Simulation summary

Within EAM (force field), intermetallic Ti4TaFe5 (P4/mmm, No. 123) is found to have a lowest zone-center optical phonon frequency (negative if imaginary) of 67.63 cm^-1.

Within PBEsol, iron rhodium boride (Fe2Rh6B) (Fm-3m, No. 225) is found to have a lowest zone-center optical phonon frequency (negative if imaginary) of 84.54 cm^-1.

Within PBEsol, RuSbAs (P21/c) is found to have a lowest zone-center optical phonon frequency (negative if imaginary) of 76.27 cm^-1.

Al2B2P3Sb (R3m, No. 160) was studied in PET-OMat-S (machine-learned potential), where its lowest zone-center optical phonon frequency (negative if imaginary) equals 82.09 cm^-1.

intermetallic V4W3 (I4/mmm, No. 139) was studied in PBEsol, where its lowest zone-center optical phonon frequency (negative if imaginary) equals 54.88 cm^-1.

nickel hafnium germanide (Ni2HfGe2) (I4/mmm, No. 139) was studied in PBEsol, where its lowest zone-center optical phonon frequency (negative if imaginary) equals 102.2 cm^-1.

intermetallic CaMgCu (P2_1/c, No. 14) was studied in PBEsol, where its lowest zone-center optical phonon frequency (negative if imaginary) equals 80.90 cm^-1.

Within PBEsol, FeCoPt2 (Pmmm) is found to have a lowest zone-center optical phonon frequency (negative if imaginary) of 85.53 cm^-1.